Crystal  Symmetry  System  Theory  N K-edge energy at the first inflection point (full core hole) [eV]  Position of the first N K-edge XANES peak (full core hole) [eV]  Cross-section σ at the first nitrogen K-edge NEXAFS peak with a full 1s hole [Mb]  Energy of the strongest N K-edge peak (full core hole) [eV]
Re5RuN2  Pmm2  element: N, hole: whole  r2SCAN, with a whole hole  399.3  400.2  2.182  400.2